According to ωB97M-V//ωB97X-D3(BJ), gaseous GaF2Cl (name: chlorodifluorogallium) has a change in cation energy upon geometry optimization from the neutral structure of -0.65 eV and an anion relaxation energy (E_relaxed − E_neutral geometry) of -1.31 eV.

According to ωB97M-V//ωB97X-D3(BJ), gaseous ZrCl (name: zirconium monochloride) (remark: a ground state's spin is unsure) has a change in cation energy upon geometry optimization from the neutral structure of -0.12 eV and an anion relaxation energy (E_relaxed − E_neutral geometry) of -0.04 eV.

According to ωB97M-V//ωB97X-D3(BJ), gaseous In(PH3) (name: (phosphine)indium) has a change in cation energy upon geometry optimization from the neutral structure of -0.12 eV and an anion relaxation energy (E_relaxed − E_neutral geometry) of -0.07 eV.

At the ωB97M-V//ωB97X-D3(BJ) level, gaseous InF3 (name: indium trifluoride) shows a change in cation energy upon geometry optimization from the neutral structure of -1.14 eV and an anion relaxation energy (E_relaxed − E_neutral geometry) of -1.09 eV.

According to ωB97M-V//ωB97X-D3(BJ), gaseous CuCp(NMe3) (name: (cyclopentadienyl)(trimethylamine)copper) has a change in cation energy upon geometry optimization from the neutral structure of -0.08 eV.

At the ωB97M-V//ωB97X-D3(BJ) level, gaseous Co(OH) (name: hydroxocobalt) (remark: spin-contaminated; not a one-electron transition, so may not be a spectrum's first strong band) shows a change in cation energy upon geometry optimization from the neutral structure of -0.08 eV.

At the ωB97M-V//ωB97X-D3(BJ) level, gaseous SnF3(OH) (name: trifluoro(hydroxo)tin) shows a change in cation energy upon geometry optimization from the neutral structure of -1.03 eV and an anion relaxation energy (E_relaxed − E_neutral geometry) of -1.03 eV.

According to ωB97M-V//ωB97X-D3(BJ), gaseous Cd(OH)2 (name: dihydroxocadmium) has a change in cation energy upon geometry optimization from the neutral structure of -0.34 eV and an anion relaxation energy (E_relaxed − E_neutral geometry) of -0.58 eV.

According to ωB97M-V//ωB97X-D3(BJ), gaseous Rh(MeCp)(CO) (name: carbonyl(methylcyclopentadienyl)rhodium) (remark: a ground state's spin is unsure) has a change in cation energy upon geometry optimization from the neutral structure of -0.27 eV and an anion relaxation energy (E_relaxed − E_neutral geometry) of -0.31 eV.

At the ωB97M-V//ωB97X-D3(BJ) level, gaseous [AlF3]2 (name: aluminium trifluoride dimer) shows a change in cation energy upon geometry optimization from the neutral structure of -1.33 eV and an E(anion, rearranged minimum) − E(anion, neutral geometry) of -1.01 eV.

At the ωB97M-V//ωB97X-D3(BJ) level, gaseous Fe(OH) (name: hydroxoiron) (remark: a ground state's spin is unsure) shows a change in cation energy upon geometry optimization from the neutral structure of -0.11 eV and an anion relaxation energy (E_relaxed − E_neutral geometry) of -0.08 eV.

According to ωB97M-V//ωB97X-D3(BJ), gaseous ZrCpCl3 (name: trichloro(cyclopentadienyl)zirconium) has a change in cation energy upon geometry optimization from the neutral structure of -0.44 eV and an anion relaxation energy (E_relaxed − E_neutral geometry) of -0.48 eV.

At the ωB97M-V//ωB97X-D3(BJ) level, gaseous AlMe2Et (name: ethyldimethylaluminium) shows a change in cation energy upon geometry optimization from the neutral structure of -0.88 eV.

According to ωB97M-V//ωB97X-D3(BJ), gaseous WHCl (name: chlorohydridotungsten) has a change in cation energy upon geometry optimization from the neutral structure of -0.21 eV and an anion relaxation energy (E_relaxed − E_neutral geometry) of -0.44 eV.

At the ωB97M-V//ωB97X-D3(BJ) level, gaseous Ge2 (name: digermanium) shows a change in cation energy upon geometry optimization from the neutral structure of -0.01 eV and an anion relaxation energy (E_relaxed − E_neutral geometry) of -0.04 eV.

At the ωB97M-V//ωB97X-D3(BJ) level, gaseous Bi(OMe)2 (name: dimethoxobismuth) shows a change in cation energy upon geometry optimization from the neutral structure of -0.57 eV and an anion relaxation energy (E_relaxed − E_neutral geometry) of -0.20 eV.

According to ωB97M-V//ωB97X-D3(BJ), gaseous Mo(C2H4)(CO)3 (name: tricarbonyl(ethylene)molybdenum) has a change in cation energy upon geometry optimization from the neutral structure of -0.36 eV and an anion relaxation energy (E_relaxed − E_neutral geometry) of -0.19 eV.

According to ωB97M-V//ωB97X-D3(BJ), gaseous SiMeI (name: iodo(methyl)silicon) has a change in cation energy upon geometry optimization from the neutral structure of -0.37 eV and an anion relaxation energy (E_relaxed − E_neutral geometry) of -0.20 eV.

According to ωB97M-V//ωB97X-D3(BJ), gaseous Mg(iPr-amd) (name: (N,N'-diisopropylacetamidinato)magnesium) has a change in cation energy upon geometry optimization from the neutral structure of -0.17 eV and an anion relaxation energy (E_relaxed − E_neutral geometry) of -0.14 eV.

At the ωB97M-V//ωB97X-D3(BJ) level, gaseous Co(allyl) (name: (allyl)cobalt) (remark: spin-contaminated) shows a change in cation energy upon geometry optimization from the neutral structure of -0.16 eV.

According to ωB97M-V//ωB97X-D3(BJ), gaseous Zr(OiPr)2 (name: diisopropoxozirconium) (remark: a ground state's spin is unsure; spin-contaminated) has a change in cation energy upon geometry optimization from the neutral structure of -0.21 eV and an anion relaxation energy (E_relaxed − E_neutral geometry) of -0.37 eV.

According to ωB97M-V//ωB97X-D3(BJ), gaseous SiH(NH2)2 (name: diamidohydridosilicon) has a change in cation energy upon geometry optimization from the neutral structure of -1.47 eV and an anion relaxation energy (E_relaxed − E_neutral geometry) of -0.75 eV.

At the ωB97M-V//ωB97X-D3(BJ) level, gaseous GeF4(PH3) (name: tetrafluoro(phosphine)germanium) shows a cation ΔE_relax (neutral geometry → loosely bound fragments) of -1.93 eV.

At the ωB97M-V//ωB97X-D3(BJ) level, gaseous SiHMeCl2 (name: dichloro(methyl)silane) shows a change in cation energy upon geometry optimization from the neutral structure of -0.55 eV.

According to ωB97M-V//ωB97X-D3(BJ), gaseous Ag(CNMe) (name: (methyl isocyanide)silver) has a change in cation energy upon geometry optimization from the neutral structure of -0.26 eV and an E_anion(relaxed, weakly bound fragments) − E_anion(neutral geometry) of -1.21 eV.

According to ωB97M-V//ωB97X-D3(BJ), gaseous InF3(SMe2) (name: (dimethyl sulfide)trifluoroindium) has a cation ΔE_relax (neutral geometry → loosely bound fragments) of -1.54 eV and an anion relaxation energy (E_relaxed − E_neutral geometry) of -1.31 eV.

According to ωB97M-V//ωB97X-D3(BJ), gaseous TiH2 (name: titanium dihydride) has a cation relaxation energy (E_rearranged − E_neutral geometry) of -0.93 eV.

According to ωB97M-V//ωB97X-D3(BJ), gaseous H2Se (name: hydrogen selenide) has a change in cation energy upon geometry optimization from the neutral structure of 0.00 eV.

According to ωB97M-V//ωB97X-D3(BJ), gaseous CF2Br (name: bromodifluoromethyl radical) has a change in cation energy upon geometry optimization from the neutral structure of -1.42 eV and an anion relaxation energy (E_relaxed − E_neutral geometry) of -1.48 eV.

According to ωB97M-V//ωB97X-D3(BJ), gaseous W(CO)3 (name: tricarbonyltungsten) has a change in cation energy upon geometry optimization from the neutral structure of -0.24 eV and an anion relaxation energy (E_relaxed − E_neutral geometry) of -0.05 eV.

According to ωB97M-V//ωB97X-D3(BJ), gaseous InH2(tBu) (name: (tert-butyl)dihydridoindium) has a change in cation energy upon geometry optimization from the neutral structure of -0.99 eV and an anion relaxation energy (E_relaxed − E_neutral geometry) of -0.38 eV.

According to ωB97M-V//ωB97X-D3(BJ), gaseous TeHBr (name: bromohydridotellurium) has a change in cation energy upon geometry optimization from the neutral structure of -0.05 eV and an anion relaxation energy (E_relaxed − E_neutral geometry) of -1.02 eV.